Simulation summary

[PBE+D3(BJ)] ScVBr6 (space group P-31m), cell parameters taken from ScVCl6: mean NN distance = 2.524 Å, average Br-site bond length (2 nearest neighbors) = 2.558 Å
[LDA] Fe3PdPtNi (space group P3m1), cell parameters taken from Fe3CoPtNi: mean NN distance = 2.341 Å, average Pd-site bond length (11 nearest neighbors) = 2.514 Å
[PBEsol] FeNi2Ge (space group P4/mmm), +2% biaxial strain parallel to (001), zero out-of-plane strain (remark: not the ground state): mean NN distance = 2.541 Å, shortest Ni–neighbor distance in the first coordination shell = 2.541 Å, longest center-to-vertex distance in the Ni coordination polyhedron = 2.546 Å
[PBE] rutile tungsten dioxide (space group P42/mnm) (remark: doubtful): mean NN distance = 1.986 Å, average W-site bond length (2 nearest neighbors) = 1.986 Å
[PBE] MnCoPt3Pd3 (space group P-4m2), on the lattice of MnCoPt3Ni3: mean NN distance = 2.638 Å, average Pd-site bond length (12 nearest neighbors) = 2.647 Å
[PBE] Ag2YAuCl6 (space group Fm-3m), cell parameters taken from K2YAuCl6: mean NN distance = 2.874 Å, average Ag-site bond length (12 nearest neighbors) = 3.787 Å
[PBE] PtNiGe (space group I-4m2), -2.25% biaxial strain parallel to (001), zero out-of-plane strain: mean NN distance = 2.446 Å, shortest Ge–neighbor distance in the first coordination shell = 2.446 Å, longest center-to-vertex distance in the Ge coordination polyhedron = 2.446 Å
[PBEsol] Pt2AuAg (space group Pmm2), cell parameters taken from Ni2AuAg: mean NN distance = 2.668 Å, average Pt-site bond length (12 nearest neighbors) = 2.693 Å
[PBE] AlIn3Sb2Bi2 (space group Fmm2), +2% uniaxial strain along [010], other dimensions held: mean NN distance = 2.960 Å, shortest Al–neighbor distance in the first coordination shell = 2.848 Å, longest center-to-vertex distance in the Al coordination polyhedron = 2.955 Å
[PBEsol] RbKCd2F6 (space group P4/mmm), on the lattice of RbKHg2F6: mean NN distance = 2.451 Å, average Cd-site bond length (6 nearest neighbors) = 2.267 Å
[r2SCAN] ordered Zr0.5Ti0.5Si2 (space group F222), +1.6% biaxial strain parallel to (010), zero out-of-plane strain: mean NN distance = 2.635 Å, shortest Si–neighbor distance in the first coordination shell = 2.613 Å, longest center-to-vertex distance in the Si coordination polyhedron = 3.339 Å
[PBEsol] CaCdCl4, sheet: mean NN distance = 2.652 Å, vertical distance between the top and bottom atoms = 2.881 Å, a-axis lattice constant = 3.937 Å, b-axis lattice constant = 6.777 Å, average Ca-site bond length (6 nearest neighbors) = 2.719 Å
[PBEsol] InGa2AlO6 (space group R3), [0001] axis strained by +1.5%, remaining dimensions unchanged: mean NN distance = 1.942 Å, shortest O–neighbor distance in the first coordination shell = 1.906 Å, longest center-to-vertex distance in the O coordination polyhedron = 2.274 Å
[r2SCAN] In2AlPAs2 (space group Imm2), [010]–[001] shear strain: +4.5%: mean NN distance = 2.481 Å, shortest As–neighbor distance in the first coordination shell = 2.429 Å, longest center-to-vertex distance in the As coordination polyhedron = 2.658 Å
[LDA] ZrWN2 (space group Pmm2), on the lattice of VWN2: mean NN distance = 2.074 Å, average Zr-site bond length (6 nearest neighbors) = 2.136 Å
[PBEsol] Ti5CN4 (space group C2/m), -3% biaxial strain parallel to (001), zero out-of-plane strain: mean NN distance = 2.051 Å, shortest Ti–neighbor distance in the first coordination shell = 2.049 Å, longest center-to-vertex distance in the Ti coordination polyhedron = 2.124 Å